Formula & Space group & Functional & Result \\
\hline
Tb$_2$PmK$_3$Se$_6$ & No. 12 & r2SCAN+rVV10 & volume 29.1 Å³ per atom \\
CuScSe2 & P3m1 & r2SCAN shifted to the HSE06 gap & refractive index at long wavelengths 3.00; electronic permittivity 9.02; refractive index at 589 nm 3.65; birefringence at long wavelengths 0.011; birefringence at 589 nm 0.046; onset of direct absorption at 1 per μm 2.25 eV \\
Al$_4$Au$_3$La$_2$Sb & No. 115 & r2SCAN & colour CIELAB (L*) 78; colour CIELAB (a*) -1; colour CIELAB (b*) -1; colour CIELAB (C*) 1 \\
TiAg$_4$S$_5$ & No. 79 & r2SCAN & field gradient Vzz (Ag) 3.94 ×10²¹ V/m²; field gradient's asymmetry (Ag) 0.55; field gradient Vzz (Ti) 0.39 ×10²¹ V/m²; field gradient's asymmetry (Ti) 0.00; quadrupole coupling size (Ti) 2.35 MHz; highest NQR line (Ti) 0.504 MHz \\
Y4PdZn & F-43m & r2SCAN & plasma frequency 1.51 eV; rms Fermi velocity 1.59 ×10⁵ m/s; resistivity times mean free path 38.4 ×10⁻¹⁶ Ω m² \\
Ga$_4$Rh$_5$Ba$_2$ & No. 69 & r2SCAN & permittivity at 633 nm (ε1) -1.5; permittivity at 633 nm (ε2) 14 \\
RuMoTi$_6$ & No. 139 & r2SCAN & field gradient Vzz (Mo) 0.96 ×10²¹ V/m²; field gradient's asymmetry (Mo) 0.00; quadrupole coupling size (Mo) 0.513 MHz; highest NQR line (Mo) 0.154 MHz; field gradient Vzz (Ru) 1.53 ×10²¹ V/m²; field gradient's asymmetry (Ru) 0.00 \\
ordered In$_{0.5}$Al$_{0.5}$P & No. 115 & r2SCAN & elastic constant (C11) 145 GPa; elastic constant (C12) 33.6 GPa; elastic constant (C13) 60.3 GPa; elastic constant (C33) 114 GPa; elastic constant (C44) 54.1 GPa; elastic constant (C66) 28.4 GPa \\
Ga$_2$Pt$_9$Cr & No. 123 & r2SCAN & electrons per atom (filled shells, Ga 4p) 2.1; band centre from the Fermi level (filled shells, Ga 4p) -5.05 eV \\
InZn$_7$La$_2$ & No. 115 & r2SCAN & states at the Fermi level 0.56 per eV per atom \\
V$_2$NbSb & No. 40 & r2SCAN & net magnetic moment 0.00 μB per atom \\
Nb$_6$Li$_5$O$_{18}$ & No. 1 & r2SCAN & energy above hull 54 meV/atom; cohesive energy 6.08 eV/atom; density 4.57 g/cm³ \\